Simulation summary

Calculations on Ti2GaAl6 (space group C2/m) with DFT-r2SCAN yield a volume of 16 Å³ per atom.
With DFT-r2SCAN, we obtain for Fe3Ni3Pt2 (space group Pmmm) a volume of 12 Å³ per atom.